Computed values

Formula	Theory	R_W–Cl (reacting bond in reactant 1) [Å]	Mayer's bond order for the reacting tungsten-chlorine bond in the first-listed reactant	q(W) (Hirshfeld, reactant 1) [e]	r(H-O) for the reacting bond of reactant 2 [Å]	H–O Mayer bond order in the second reactant (reacting bond)
protolysis reaction WCl₅(g) + CH₃C(O)OH(g) → W(CH₃C(O)O)Cl₄(g) + HCl(g)	ωB97X-D3(BJ)	2.30	1.10	0.51	0.97	0.95